DFT results

Compound, System, Theory, Remark, "Reaction energy referenced to isolated reactants, with the products fully separated [eV]"
an In dangling bond (backed by two P and one O) near the interface of Al2O3 on In-terminated InP(001), "0.4 Å into the InP from interface 2, the lower cation-terminated (001) face of InP against Al2O3, total charge 0, reaction: In• + H2 → In-H + H", HISS, "one path at one site in one model; the released atom ends up bonded, not free; an end point may not be fully relaxed; may include a change elsewhere in the stack; not checked against measurements", 1.75
Si dangling bond back-bonded to three N atoms near the interface of Si3N4 on the polar faces of Al0.25Ga0.75N, "1.0 Å into the amorphous Si3N4 from interface 2, the N face, (000-1), of Al0.25Ga0.75N against Si3N4, total charge 0, reaction: Si• + HF → Si-F + H", r2SCAN+rVV10, "one path at one site in one model; the released atom ends up bonded, not free; not checked against measurements", -0.85